DFT results

When K4IBrCl2F4 (Amm2) ((001) in-plane biaxial strain of -1.5%) is calculated with r²SCAN, the E_strained − E_unstrained is 1.157 meV per atom and the average in-plane stress (tensile positive) is -0.477 GPa. We ran MACE-MPA-0+D3(BJ) (machine-learned potential) on hexagonal Y2O3 (P-3m1) ([0001], [11-20] shear strain component = +1.8%) and found that its E_strained − E_unstrained is 1.211 meV per atom and its τ is 1.586 GPa. When Na2MgZrSe4 (P2/m) (ε_biax = +1% in the (010) plane, all other strains zero) is calculated with MACE-MPA-0 (machine-learned potential), the E_strained − E_unstrained is 1.387 meV per atom and the average in-plane stress (tensile positive) is 0.914 GPa. When TaAsO5 (P4/nmm) (-2.4% uniaxial strain along [110]) is calculated with PET-OMAD-S (machine-learned potential), the E_strained − E_unstrained is 3.410 meV per atom and the applied uniaxial stress (σ > 0 for tension) is -3.431 GPa. We ran r2SCAN+rVV10 on Sc2GeSb2Te7 (P-3m1) ((0001) in-plane biaxial strain of -1%) and found that its E_strained − E_unstrained is 1.658 meV per atom and its average in-plane stress (tensile positive) is -0.871 GPa. We ran PET-OMAD-S (machine-learned potential) on hexagonal diamond Si (P63/mmc) (+2% biaxial strain in the (11-20) plane) and found that its E_strained − E_unstrained is 9.278 meV per atom and its average in-plane stress (tensile positive) is 3.657 GPa. We ran rVV10 on H2HgNCl (Pmma) (uniaxially strained by +1% along [010], zero transverse strain) and found that its E_strained − E_unstrained is 0.223 meV per atom and its applied uniaxial stress (σ > 0 for tension) is 0.460 GPa. When Ba4SeTe3 (Pmmm) ((001) in-plane biaxial strain of -2.4%) is calculated with r²SCAN, the E_strained − E_unstrained is 9.981 meV per atom and the average in-plane stress (tensile positive) is -1.627 GPa.